Simulation summary

Compound  Symmetry  System  Functional  Result
hexagonal Zr<sub>4</sub>RuAlC<sub>2</sub>  P-6m2  -  r²SCAN+SOC  density of states within about 0.4 eV of the Fermi level 0.519 states/eV per atom
Co4Pt5Ni  P4/mmm  (110) surface, 7.5 Å film  DFT-HSE06  theoretical band gap 0.00 eV
LaRhGa  P4/nmm  Zn substituting for Ga, 1 in 8  HISS  density of states within about 0.4 eV of the Fermi level 0.548 states/eV per atom
Nb2WCN2  P-6m2  neutral carbon monovacancy, 24-atom cell  DFT (LDA)  density of states within about 0.4 eV of the Fermi level 0.397 states/eV per atom
rhombohedral ZnPbF<sub>6</sub>  R-3  (10-10) face, t<sub>film</sub> = 7.6 Å  HISS+SOC  electron affinity 7.32 eV
trigonal GaAl<sub>2</sub>BP<sub>4</sub>  P3m1  (11-20) face, t<sub>film</sub> = 7.4 Å  DFT-PBEsol  electron affinity 4.04 eV
Hf2Zr3C2N3  I4/mmm  (110) surface, 9.2 Å film  DFT-r2SCAN  theoretical band gap 0.00 eV
monoclinic Hf<sub>2</sub>PtGa<sub>2</sub>  C2/m  yttrium dopant on a hafnium site (10-fold site), substitution level 1/12  DFT-HSE06  density of states within about 0.4 eV of the Fermi level 0.482 states/eV per atom